Simulation summary

## hydroxylated m-ZrO$_{2}$($\bar{1}$11) surface (4.5 bridging OH/nm²), reaction O-H* + Ru(EtCp)2 → O-Ru(EtCp)* + EtCpH (Ru(EtCp)2 = bis(ethylcyclopentadienyl)ruthenium) at a full inhibitor layer of butylphosphonic acid (bound by BuPO3H2 + OH* → PC4H10O3* + H2O; 4.5 per nm²), simulation cell cross-section 1.33 nm²
HSE06-D3(BJ)//r2SCAN+rVV10 results
remark: not checked against measurements; from a constrained structure, not a true saddle; the reference layer relaxed to a lower form
energy of the transition state with respect to the separated reactants: 9.53 eV
E$_{a}$ from the adsorbed state: 10.31 eV
ΔE‡ shift of the TS level by the inhibitor (inhibited − uninhibited, best site on each): 8.74 eV

## gaseous CF2BrCFBr
ωB97M-V//ωB97X-D3(BJ) results
remark: not checked against measurements
adiabatic ionization energy: 8.42 eV

## amorphous indium gallium zinc oxide with an atomic ratio of In:Ga:Zn = 1:1:2, Ga atom (bonded to 4 O; 3.32 Å from the defect) at interstitial H (charge +1; as a hydroxyl; nearest metals In at 2.5 Å, Zn at 2.5 Å, Zn at 2.5 Å, Ga at 2.9 Å and In at 3.2 Å)
r2SCAN results
remark: not checked against measurements; a learned potential made the glass; without the cell's charged background, about 0.2 eV higher per unit of positive charge; with the core hole its sign may differ
Ga 1s binding energy shift in the initial-state approximation, relative to the Ga mean in the pristine film: -0.16 eV
Ga 1s binding energy shift in the initial-state approximation, relative to the same atom without the defect: -0.09 eV

## tetragonal (P42/nmc) Hf0.75Zr0.25O2 with La on 6.25% of the cation sites and compensating vacancies on 1.56% of the O sites, stress-free, one quasi-random Hf23Zr7La2O63 cell
PBEsol results
remark: not checked against measurements; the tetragonal cell is distorted, and is tetragonal only on average
smallest of the three pseudocubic lattice parameters: 5.110 Å
intermediate edge length of the pseudocubic cell: 5.117 Å
max(a$_{pc}$, b$_{pc}$, c$_{pc}$): 5.151 Å

## amorphous In$_{2}$O$_{3}$, O atom (bonded to 4 In at 2.10 to 2.29 Å), pristine, quenched model 2
r2SCAN results
remark: such values missed their lab check; a learned potential made the glass; the sign means little, as η is near 1
¹⁷O quadrupole coupling constant (C_Q): 2.07 MHz
quadrupole asymmetry parameter η: 0.90

## gas-phase ion-pair formation e⁻ + Rh(EtCp)2 → Rh(EtCp)⁺ + EtCp⁻ + e⁻
ωB97M-V//ωB97X-D3(BJ) results
remark: not checked against measurements
thermochemical threshold E$_{th}$(0 K): 8.39 eV

## (20$\bar{2}$3)[1$\bar{2}$10] symmetric tilt grain boundary in hcp Re
RPBE results
remark: the same calculation in r2SCAN missed its lab check
γ$_{GB}$: 1.433 J/m²

## amorphous indium gallium zinc oxide with an atomic ratio of In:Ga:Zn = 2:1:2, In atom (bonded to 5 O and 1 H; to 6 O without the defect; 2.22 Å from the defect) at an O vacancy holding one H (charge -1; as H on metal; the missing O was bonded to 1 In, 1 Ga and 1 Zn; nearest metals Ga at 1.9 Å, Zn at 1.9 Å, In at 2.2 Å, In at 3.5 Å and Ga at 3.5 Å)
LAK on r2SCAN geometries results
remark: such values missed their lab check, which had only other elements; a learned potential made the glass; it may ionize in a larger cell; metals trap two of the electrons, and in HSE06 such forms are almost never as stable as charge +1
¹¹⁵In nuclear quadrupole coupling constant (C_Q): -254 MHz

## amorphous HfOF2, reaction HfBr2* + F* + HBr(g) → HfBr3* + HF(g) at a top Hf atom (originally bonded to 6 F), 1.39 nm² cell
ωB97M-V//r2SCAN+rVV10 results
remark: not checked against measurements; a state may be metastable; one site of one small amorphous model
ΔE$_{rxn}$ for the ligand-uptake step: 0.36 eV

## pyridine adsorbed on Ru(0001), with a quarter layer of O in hcp hollows (2×2), associative (non-dissociative) adsorption at 0.99 nm⁻²
rev-vdW-DF2 results
remark: not checked against measurements
E$_{ad}$ (negative values indicate attraction to the surface): -1.42 eV

## ZrCl4 adsorbed on amorphous SiO2 with 2.1 OSiMe3 and 2.1 OH per nm², coverage 0.69 per nm², intact
r2SCAN+rVV10 results
remark: distant slab atoms move, so it may depend on the cell's size; one small patch, and a learned potential made the glass; the surface is metastable, as it has a lower form
deformation energy of the substrate: 0.63 eV
E$_{def}$(adsorbate): 0.96 eV
interaction energy of the deformed adsorbate and surface: -2.99 eV
adsorption energy contribution from nonlocal vdW correlation: -0.56 eV
ΔZPVE upon adsorption: 0.02 eV
highest harmonic wavenumber of the adsorbate: 378 cm⁻¹

## clean Mo(110) surface, reaction C4H7O* + H2O → butanal + OH* at a full inhibitor layer of butanal (bound by butanal → C4H7O* + ½ H2; 5.9 per nm²), simulation cell cross-section 1.54 nm²
rev-vdW-DF2//r2SCAN+rVV10 results
remark: r2SCAN+rVV10 missed its lab check on layers' densities and losses; the reference surface relaxed to a lower form
E(adsorbed products) − E(separated reactants): -0.55 eV
E(separated products) − E(separated reactants): 0.05 eV
energy of the separated products relative to the separated reactants, with surface annealing: -0.02 eV
reaction energy for desorption of the gaseous product: 0.60 eV